According to r2SCAN, Br2 Ca1 I2 Rb2 (I4/mmm) has a mean electron mass of 0.35 m_e.
According to r2SCAN, As1 B2 Sb1 (P-4m2) has a mean electron mass of 0.32 m_e.
According to r2SCAN+D3(BJ), C18H16N2O4 (P-1) (-2% biaxial strain in the (100) plane) (remark: doubtful) has a mean electron mass of 3.13 m_e.
At the HSE06 level, Cs1 Li1 Se1 Te1 (P3m1) shows a mean electron mass of 0.38 m_e.
According to r2SCAN, F3 In1 Ni1 (Pm-3m) has a mean electron mass of 1.16 m_e.
According to r2SCAN+D3(BJ), Li2TeI6 (R-3) has a mean electron mass of 1.34 m_e.
At the MGGAC level, C20H17ClN2O4 (P1) (at 4 GPa) (remark: doubtful) shows a mean electron mass of 4.31 m_e.
According to r2SCAN-L, As1 B1 Cl5 Ge1 H3 Si1 (P21/m) (under 1 GPa pressure) has a mean electron mass of 2.13 m_e.